{"compound": "TiZrHf₂Se₈", "space_group": "P2/m, monoclinic", "system": "two-dimensional structure, 1 monolayer", "method": "DFT-r2SCAN", "ionization potential [eV]": 5.7}
{"compound": "Pt₂TiHfSe₈", "system": "Nb on the Pt site (Nb_Pt) (site 1 of 2) in a sheet, 1 of 4 replaced", "method": "HISS", "ionization potential [eV]": 5.9}